Computed values

Compound, System, Theory, Remark, BE(Ir 4f7/2) relative to the Fermi edge with single-line experimental calibration [eV], Ir 4f7/2 BE shift from the substrate signal [eV]
clean Ir(111) surface, "surface Ir atom (bonded to 9 Ir, and to C of the adsorbate; level with the adsorbate-free surface's top heavy atom) beside the adsorbed product of the step C5H5* → C5H4* + H* (earlier: Cp is adsorbed alone), 0.98 nm⁻² coverage", RPBE ΔSCF on r2SCAN+rVV10 geometries, "its lab check passed, but had no case like this; the product may have lower forms", 60.63, -0.18